Computed values

Within HSE06 on r2SCAN geometries, an O atom (bonded to 1 In, 1 Ga and 2 Zn; to 1 Ga and 2 Zn without the defect; 3.53 Å from the defect) at an O vacancy (charge 0; the missing O was bonded to 1 In, 2 Ga and 1 Zn; nearest metals Ga at 1.7 Å, Zn at 1.8 Å, In at 2.4 Å, Ga at 2.5 Å and Ga at 3.4 Å) in reduced-density amorphous InGaZnO₄ (ρ = 5.53 g cm⁻³) (remark: such values missed their lab check; a learned potential made the glass; the sign means little, as η is near 1) is found to have a ¹⁷O quadrupole coupling constant (C_Q) of 3.45 MHz.